When substitutional Cl on the I site in AuI (space group Cmme) (site fraction 1/16) is calculated with r2SCAN+D3(BJ), the theoretical widest DOS gap near the Fermi level EF is 1.436 eV and the theoretical HOMO-LUMO energy gap ΔEHL is 1.436 eV. When substitutional Cu on the Mg site (next to 2 S and 2 Te) in Zn₃Mg₃S₂Te₄ (space group P1) (site fraction 1/9) is calculated with r2SCAN+D3(BJ)-ATM, the theoretical widest DOS gap near the Fermi level EF is 1.472 eV and the theoretical HOMO-LUMO energy gap ΔEHL is 0.243 eV. When Pd substituting for Al in YAlO3 (space group Pnma) (25% Pd) is calculated with MVS, the theoretical widest DOS gap near the Fermi level EF is 3.189 eV and the theoretical HOMO-LUMO energy gap ΔEHL is 0.905 eV. When neutral Se on the In site in a sheet of InSbSSe₂ (calculated in a cell of 35 atoms) is calculated with r2SCAN, the theoretical widest DOS gap near the Fermi level EF is 0.441 eV and the theoretical HOMO-LUMO energy gap ΔEHL is 0.441 eV.